Simulation summary

Calculations on ZrPtGa [Pnma] with r2SCAN yield a theoretical density of 11.20 g/cm3, a ΔE vs. competing phases of 42 meV atom⁻¹, an atomization energy per atom of 5.78 eV atom⁻¹ and a density of states at the Fermi level of 0.52 per eV per atom.